Simulation summary

| Formula | Case | Theory | Remark | H(298 K) − ΣH(free reactants, 298 K) [kJ mol⁻¹] |
|---|---|---|---|---|
| pre-reactive complex for the protonolysis reaction MoO2F2 + N2H4 → MoO2(NH2NH)F + HF in the gas phase | spin-zero state | ωB97M-V//ωB97X-D3(BJ) | not checked against measurements | -96.1 |
| reactant complex of the gas-phase ligand exchange Ru(C2H5)Cp(CO)2 + AlH3 → RuHCp(CO)2 + AlH2(C2H5) | spin-zero state | r2SCAN-D4//ωB97X-D3(BJ) | not checked against measurements | -45.8 |
| reactant complex for MoOF4 + cyclo[OSiH2OSiH2] → MoO(OSiH2OSiH2F)F3 in the gas phase | singlet; second reactant: a molecular model of a siloxane ring of two Si; surface modeled: silica | ωB97M-V//ωB97X-D3(BJ) | not checked against measurements | -78.0 |
| TiF3···SiH3F product complex formed by gas-phase abstraction from TiF4 by SiH3 | 2S+1 = 2 | r2SCAN-D4//ωB97X-D3(BJ) | not checked against measurements | -60.2 |